Sc3IrRh2Sn3 (space group P-62m), (10-10) surface, 19.2 Å film | r²SCAN+SOC | DOS within ~0.2 eV of EF 0.640 states/eV per atom
In2Al2N3P (space group P3m1, No. 156) | r²SCAN-L | DOS within ~0.2 eV of EF 0.142 states/eV per atom